Relaxed structures from a DFT study of HI adsorbed on Al/Cu-terminated θ-CuAl2(101)

They can include metastable forms and reference structures, such as a clean host or a free molecule. Learned potentials proposed many of the starting structures, and made any amorphous part.

A slab (Al48Cu24HI), relaxed in rev-vdW-DF2 with the first 30 atoms held:
74
Lattice="12.0884 0 0 -3.0221 11.6434 0 0 0 25" pbc="T T F"
Al 3.979 2.763 6
Al 10.023 2.763 6
Al 0.957 6.644 6
Al 7.001 6.644 6
Al -2.065 10.525 6
Al 3.979 10.525 6
Cu 0 1.254 6.348
Cu 6.044 1.254 6.348
Cu 3.022 5.135 6.348
Cu 9.066 5.135 6.348
Cu 0 9.016 6.348
Cu 6.044 9.016 6.348
Al 0.957 3.626 6.696
Al 7.001 3.626 6.696
Al 3.979 7.507 6.696
Al 10.023 7.507 6.696
Al 0.957 11.388 6.696
Al 7.001 11.388 6.696
Al 2.065 1.235 7.896
Al 8.11 1.235 7.896
Al -0.957 5.116 7.896
Al 5.088 5.116 7.896
Al 2.065 8.997 7.896
Al 8.11 8.997 7.896
Cu 3.022 3.607 8.244
Cu 9.066 3.607 8.244
Cu 0 7.488 8.244
Cu 6.044 7.488 8.244
Cu 3.022 11.369 8.244
Cu 9.066 11.369 8.244
Al 5.069 2.083 8.591
Al 11.113 2.08 8.588
Al 2.05 5.964 8.594
Al 8.095 5.965 8.591
Al -0.975 9.844 8.59
Al 5.072 9.847 8.591
Al 0.962 3.565 9.751
Al 7.012 3.566 9.756
Al 10.035 7.446 9.759
Al 3.99 7.452 9.752
Al 0.965 11.327 9.752
Al 7.013 11.328 9.759
Cu 9.056 2.043 10.148
Cu -0.013 5.924 10.147
Cu 6.033 5.924 10.145
Cu 3.01 9.805 10.149
Cu 9.053 9.804 10.149
Cu 3.01 2.048 10.159
Al 0.962 0.495 10.506
Al 7.017 0.49 10.507
Al 3.987 4.378 10.507
Al 10.033 4.375 10.506
Al 0.967 8.256 10.505
Al 7.011 8.255 10.507
Al 5.055 1.991 11.638
Al -0.999 9.755 11.649
Al 11.095 1.997 11.651
Al 2.022 5.878 11.653
Al 8.069 5.877 11.651
Al 5.048 9.756 11.652
Cu 3.041 0.421 12.024
Cu 9.093 0.426 12.034
Cu 0.023 4.307 12.031
Cu 6.07 4.31 12.032
Cu 3.045 8.188 12.032
Cu 9.09 8.186 12.034
Al 1.673 2.531 12.349
Al 7.717 2.525 12.343
Al -1.354 6.4 12.347
Al 4.695 6.409 12.338
Al 1.666 10.285 12.343
Al 7.712 10.28 12.347
I 4.131 3.733 14.96
H 3.156 3.261 16.206

A slab (Al48Cu24HI), relaxed in rev-vdW-DF2 with the first 30 atoms held:
74
Lattice="12.0884 0 0 -3.0221 11.6434 0 0 0 25" pbc="T T F"
Al 3.979 2.763 6
Al 10.023 2.763 6
Al 0.957 6.644 6
Al 7.001 6.644 6
Al -2.065 10.525 6
Al 3.979 10.525 6
Cu 0 1.254 6.348
Cu 6.044 1.254 6.348
Cu 3.022 5.135 6.348
Cu 9.066 5.135 6.348
Cu 0 9.016 6.348
Cu 6.044 9.016 6.348
Al 0.957 3.626 6.696
Al 7.001 3.626 6.696
Al 3.979 7.507 6.696
Al 10.023 7.507 6.696
Al 0.957 11.388 6.696
Al 7.001 11.388 6.696
Al 2.065 1.235 7.896
Al 8.11 1.235 7.896
Al -0.957 5.116 7.896
Al 5.088 5.116 7.896
Al 2.065 8.997 7.896
Al 8.11 8.997 7.896
Cu 3.022 3.607 8.244
Cu 9.066 3.607 8.244
Cu 0 7.488 8.244
Cu 6.044 7.488 8.244
Cu 3.022 11.369 8.244
Cu 9.066 11.369 8.244
Al 5.049 2.075 8.59
Al 11.134 2.099 8.602
Al 2.053 5.969 8.586
Al 8.107 5.968 8.595
Al -0.994 9.835 8.59
Al 5.073 9.832 8.613
Al 0.981 3.6 9.73
Al 7.005 3.566 9.744
Al 6.992 11.371 9.695
Al 3.989 7.44 9.765
Al 10.044 7.442 9.795
Al 0.947 11.337 9.776
Cu 9.046 2.051 10.131
Cu -0.007 5.912 10.145
Cu 6.029 5.919 10.145
Cu 2.998 9.805 10.146
Cu 2.985 2.041 10.154
Cu 9.018 9.801 10.194
Al 0.947 0.474 10.475
Al 7.008 0.495 10.488
Al 10.07 4.348 10.479
Al 3.963 4.373 10.523
Al 0.994 8.226 10.498
Al 7.013 8.241 10.519
Al -0.951 9.758 11.54
Al 5.06 1.998 11.592
Al 8.087 5.823 11.61
Al 11.033 1.951 11.716
Al 2.007 5.867 11.674
Al 5.024 9.765 11.675
Cu 9.018 0.457 12.011
Cu 0.027 4.272 12.034
Cu 6.058 4.305 12.028
Cu 3.049 8.179 12.04
Cu 3.053 0.421 12.101
Cu 9.135 8.133 12.082
Al 1.587 2.464 12.269
Al 7.709 2.544 12.347
Al 4.675 6.382 12.346
Al 7.663 10.405 12.25
Al -1.352 6.291 12.374
Al 1.682 10.261 12.36
H 2.325 1.32 13.346
I 8.533 9.31 14.479

A slab (Al48Cu24HI), relaxed in rev-vdW-DF2 with the first 30 atoms held:
74
Lattice="12.0884 0 0 -3.0221 11.6434 0 0 0 25" pbc="T T F"
Al 3.979 2.763 6
Al 10.023 2.763 6
Al 0.957 6.644 6
Al 7.001 6.644 6
Al -2.065 10.525 6
Al 3.979 10.525 6
Cu 0 1.254 6.348
Cu 6.044 1.254 6.348
Cu 3.022 5.135 6.348
Cu 9.066 5.135 6.348
Cu 0 9.016 6.348
Cu 6.044 9.016 6.348
Al 0.957 3.626 6.696
Al 7.001 3.626 6.696
Al 3.979 7.507 6.696
Al 10.023 7.507 6.696
Al 0.957 11.388 6.696
Al 7.001 11.388 6.696
Al 2.065 1.235 7.896
Al 8.11 1.235 7.896
Al -0.957 5.116 7.896
Al 5.088 5.116 7.896
Al 2.065 8.997 7.896
Al 8.11 8.997 7.896
Cu 3.022 3.607 8.244
Cu 9.066 3.607 8.244
Cu 0 7.488 8.244
Cu 6.044 7.488 8.244
Cu 3.022 11.369 8.244
Cu 9.066 11.369 8.244
Al 5.072 2.082 8.594
Al 11.117 2.084 8.591
Al 2.047 5.963 8.59
Al 8.095 5.966 8.591
Al -0.976 9.843 8.588
Al 5.069 9.845 8.59
Al 0.968 3.565 9.759
Al 7.012 3.571 9.752
Al 3.987 7.446 9.752
Al 10.036 7.447 9.759
Al 0.962 11.327 9.752
Al 7.012 11.329 9.755
Cu 3.01 2.042 10.147
Cu 9.055 2.043 10.145
Cu -0.013 5.923 10.149
Cu 6.032 5.924 10.149
Cu 9.056 9.805 10.148
Cu 3.01 9.81 10.159
Al 0.967 0.494 10.506
Al 7.009 0.497 10.507
Al 3.989 4.375 10.505
Al 10.033 4.374 10.507
Al 0.962 8.257 10.506
Al 7.017 8.252 10.507
Al 2.023 5.874 11.649
Al 5.055 9.753 11.638
Al 5.045 1.996 11.654
Al 11.091 1.996 11.651
Al 8.07 5.874 11.652
Al -0.994 9.759 11.651
Cu 3.045 0.425 12.032
Cu 9.092 0.429 12.031
Cu 0.024 4.305 12.034
Cu 6.067 4.307 12.032
Cu 3.04 8.183 12.024
Cu 9.092 8.188 12.034
Al 1.669 2.519 12.347
Al 7.717 2.529 12.339
Al -1.354 6.399 12.348
Al 4.688 6.404 12.343
Al 1.673 10.293 12.35
Al 7.717 10.288 12.343
I 4.137 11.492 14.962
H 3.166 11.018 16.211

A slab (Al48Cu24HI), relaxed in rev-vdW-DF2 with the first 30 atoms held:
74
Lattice="12.0884 0 0 -3.0221 11.6434 0 0 0 25" pbc="T T F"
Al 3.979 2.763 6
Al 10.023 2.763 6
Al 0.957 6.644 6
Al 7.001 6.644 6
Al -2.065 10.525 6
Al 3.979 10.525 6
Cu 0 1.254 6.348
Cu 6.044 1.254 6.348
Cu 3.022 5.135 6.348
Cu 9.066 5.135 6.348
Cu 0 9.016 6.348
Cu 6.044 9.016 6.348
Al 0.957 3.626 6.696
Al 7.001 3.626 6.696
Al 3.979 7.507 6.696
Al 10.023 7.507 6.696
Al 0.957 11.388 6.696
Al 7.001 11.388 6.696
Al 2.065 1.235 7.896
Al 8.11 1.235 7.896
Al -0.957 5.116 7.896
Al 5.088 5.116 7.896
Al 2.065 8.997 7.896
Al 8.11 8.997 7.896
Cu 3.022 3.607 8.244
Cu 9.066 3.607 8.244
Cu 0 7.488 8.244
Cu 6.044 7.488 8.244
Cu 3.022 11.369 8.244
Cu 9.066 11.369 8.244
Al 5.072 2.085 8.591
Al 11.114 2.082 8.59
Al 2.047 5.964 8.591
Al 8.09 5.961 8.588
Al -0.972 9.845 8.594
Al 5.073 9.846 8.591
Al 0.965 3.564 9.752
Al 7.013 3.566 9.759
Al 3.99 7.448 9.755
Al 10.028 7.446 9.751
Al 0.968 11.333 9.752
Al 7.013 11.328 9.759
Cu 3.01 2.043 10.149
Cu 9.053 2.042 10.148
Cu 6.034 5.924 10.148
Cu 3.011 9.806 10.145
Cu 9.054 9.805 10.147
Cu -0.012 5.929 10.159
Al 0.967 0.493 10.505
Al 7.011 0.493 10.507
Al 3.995 4.371 10.507
Al 10.028 4.376 10.506
Al 0.965 8.259 10.507
Al 7.011 8.256 10.506
Al 11.089 1.993 11.649
Al 2.032 5.872 11.639
Al 5.048 1.994 11.652
Al 8.072 5.878 11.651
Al -1 9.759 11.653
Al 5.047 9.758 11.651
Cu 3.045 0.426 12.032
Cu 9.09 0.424 12.034
Cu 0.018 4.302 12.024
Cu 6.07 4.307 12.034
Cu 3.047 8.191 12.032
Cu 9.088 8.188 12.032
Al 1.666 2.523 12.343
Al 7.712 2.518 12.348
Al -1.349 6.412 12.349
Al 4.695 6.407 12.342
Al 1.673 10.291 12.339
Al 7.713 10.282 12.347
I 1.109 7.611 14.962
H 0.135 7.133 16.206

A slab (Al48Cu24HI), relaxed in rev-vdW-DF2 with the first 30 atoms held:
74
Lattice="12.0884 0 0 -3.0221 11.6434 0 0 0 25" pbc="T T F"
Al 3.979 2.763 6
Al 10.023 2.763 6
Al 0.957 6.644 6
Al 7.001 6.644 6
Al -2.065 10.525 6
Al 3.979 10.525 6
Cu 0 1.254 6.348
Cu 6.044 1.254 6.348
Cu 3.022 5.135 6.348
Cu 9.066 5.135 6.348
Cu 0 9.016 6.348
Cu 6.044 9.016 6.348
Al 0.957 3.626 6.696
Al 7.001 3.626 6.696
Al 3.979 7.507 6.696
Al 10.023 7.507 6.696
Al 0.957 11.388 6.696
Al 7.001 11.388 6.696
Al 2.065 1.235 7.896
Al 8.11 1.235 7.896
Al -0.957 5.116 7.896
Al 5.088 5.116 7.896
Al 2.065 8.997 7.896
Al 8.11 8.997 7.896
Cu 3.022 3.607 8.244
Cu 9.066 3.607 8.244
Cu 0 7.488 8.244
Cu 6.044 7.488 8.244
Cu 3.022 11.369 8.244
Cu 9.066 11.369 8.244
Al 5.072 2.083 8.592
Al 11.116 2.082 8.591
Al 2.049 5.964 8.591
Al 8.093 5.964 8.591
Al -0.975 9.844 8.592
Al 5.071 9.845 8.591
Al 0.967 3.566 9.757
Al 7.011 3.566 9.758
Al 3.988 7.448 9.757
Al 10.033 7.447 9.757
Al 0.966 11.33 9.754
Al 7.013 11.328 9.754
Cu 3.008 2.043 10.147
Cu 9.053 2.043 10.147
Cu -0.015 5.923 10.148
Cu 6.031 5.923 10.148
Cu 9.051 9.804 10.148
Cu 3.009 9.807 10.152
Al 0.962 0.494 10.505
Al 7.011 0.492 10.511
Al 3.987 4.374 10.506
Al 10.031 4.375 10.507
Al 0.961 8.254 10.502
Al 7.011 8.254 10.508
Al 2.022 5.876 11.649
Al 5.051 9.758 11.646
Al 5.043 1.992 11.655
Al 11.089 1.997 11.651
Al 8.067 5.875 11.651
Al -1.006 9.756 11.652
Cu 3.038 0.426 12.029
Cu 9.094 0.428 12.03
Cu 0.022 4.306 12.033
Cu 6.064 4.306 12.034
Cu 3.039 8.188 12.033
Cu 9.087 8.185 12.034
Al 1.666 2.521 12.344
Al 7.71 2.521 12.345
Al -1.357 6.4 12.346
Al 4.685 6.401 12.343
Al 1.642 10.273 12.337
Al 7.712 10.282 12.345
I 3.775 10.085 15.181
H 4.491 10.779 16.497
